compound, case, method, remark, activation energy of the forward reaction [eV], ETS − EFS [eV]
a Si dangling bond (backed by three O) near the interface of SiO2 on Si(001) (model 2), "2.6 Å into the amorphous SiO2 from interface 1, total charge 0, reaction: Si-H + NH3 → Si-NH2 + H2", HISS, "one path at one site in one model; an end point may not be fully relaxed; more than one step, with one saddle converged; not checked against measurements", 2.23, 2.46